Pd8Cr (100) in I4/mmm, no. 139, 12.3 Å thick; DFT-r2SCAN (remark: not the ground state); work function 4.73 eV
Al4Cu (10-11) in R-3m, no. 166, 7.3 Å thick; DFT-r2SCAN; mean distance to the nearest neighbour 2.583 Å; distance between the film's outermost nuclei 5.915 Å; shortest distance between two atoms 2.492 Å
Sc2WRh9 in P4/mmm; DFT-r2SCAN; lattice constant a 3.869 Å; lattice constant c 11.67 Å
VTiSi4 (001) in C2/m, no. 12, 14.2 Å thick; GAM; density of states within about 0.2 eV of the Fermi level 0.422 states/eV per atom
RuMoHf2 in P4/mmm, no. 123; mBEEF; density of states within about 0.2 eV of the Fermi level 0.795 states/eV per atom; mean Fermi velocity 5.273 10⁵ m/s
ordered TaPtSi0.5Ge0.5 in Pmn2_1, no. 31; LAK (remark: doubtful: it includes the strain energy of another functional's geometry); formation energy -0.56 eV/atom
Al3PdY3Si2 (10-10) in P-62m, no. 189, 17.8 Å thick; DFT-HSE06; theoretical band gap 0.00 eV
W3MoRu12 in Pmm2; DFT-r2SCAN; lattice constant a 4.338 Å; lattice constant b 5.468 Å; lattice constant c 9.463 Å
PtNb8, thin film exposing the (110) face, roughly 14 angstroms thick; DFT-HSE06; density of states within about 0.2 eV of the Fermi level 0.759 states/eV per atom
Hf2Sc2N3 in C2/m, no. 12; DFT-r2SCAN; volume 13.2 Å³/atom
Ca3Sb2S4Te2 in C2/m, no. 12, neutral missing Ca atom (V_Ca) (site 1 of 2), 33-site supercell; r2SCAN+D3(BJ); theoretical widest gap near the Fermi level 1.308 eV; theoretical gap between filled and empty levels 0.000 eV
NbHf2Ge (110) in P4/mmm, no. 123, 4.9 Å thick; vdW-DF3-opt2 (remark: doubtful: it includes the strain energy of another functional's geometry); surface energy 1.94 J/m2